Calculated properties

r2SCAN run on Pt3Pd2Ti in Cmmm, orthorhombic finished: interband ε2 (0.5 eV) = 82, interband ε2 (0.75 eV) = 50, interband ε2 (1 eV) = 40, interband ε2 (1.25 eV) = 39, interband ε2 (1.5 eV) = 38, interband ε2 (2 eV) = 44